Computed values

| compound | space group | method | remark | result |
|---|---|---|---|---|
| rhombohedral Sc6CSb | R-3 | MACE-MPA-0 (machine-learned potential) | doubtful | bulk modulus B 67 GPa |
| monoclinic SnTaHfS6 | Cm | r2SCAN+rVV10 | - | lattice parameter a 18.99 Å; lattice parameter b 3.547 Å; length of lattice vector c 5.857 Å; density ρ 5.644 g/cc; mean nearest-neighbour distance 2.496 Å; lattice angle β of the conventional cell 90.57 degrees |